Simulation summary

## Cl/Si(001)-(2×1), reaction H(g) + Cl* → HCl(g) (abstraction by a radical) at a surface Si atom, 2.36 nm² cell
r2SCAN+rVV10 results
zero-point vibrational energy (ZPVE) correction to the barrier height, measured from the adsorbed state: -0.01 eV
zero-point correction to ETS, with the separated reactants as the zero of energy: 0.02 eV
change in zero-point energy on adsorption, before reaction: 0.03 eV
ΔZPE of reaction (separated reactants → separated products): 0.14 eV

## α-cristobalite SiO2(101) with 4.9 single silanols per nm², reaction O-H* + SiMe3Cl + NH3 → O-SiMe3* + NH3·HCl (first ligand exchange), 1.63 nm² cell
r2SCAN+rVV10 results
remark: the saddle covers only a later part of the step
zero point energy correction to the activation barrier from the path's start: -0.09 eV
zero-point correction to ETS, with the separated reactants as the zero of energy: 0.06 eV